Simulation summary

## (100) uranium nitride chloride surface [P4/nmm, tetragonal], 15.3 Å thick
DFT (PBEsol) results
avg. NN distance rNN: 2.439 Å
height difference between the highest and lowest nuclei in the film: 13.39 Å
min. internuclear distance: 2.117 Å

## vanadium tantalum niobium carbide (VTa2NbC4) [R3m, rhombohedral], neutral v(V), relative to the pure elements, supercell of 32 atoms
AM05 results
remark: doubtful: it includes the strain energy of another functional's geometry
formation energy E_f: 5.02 eV